Q: What does r2SCAN+rVV10 give for the band of the O-H stretch of OH bonded to Hf and Si (one mode per cell) at the reacting site after the step O-H* + Hf(NEt2)4 → O-Hf(NEt2)3* + HNEt2 on hydroxylated α-cristobalite SiO$_{2}$(101) (single silanols, 4.9 OH/nm²) (1.6 nm² per periodic cell) (remark: such values missed their lab check in r2SCAN+rVV10; the product may have lower forms)?
A: The harmonic wavenumber is 3689 cm⁻¹, the anharmonic frequency (Morse estimate) is 3491 cm⁻¹ and the harmonic wavenumber after deuteration (H → D) is 2686 cm⁻¹.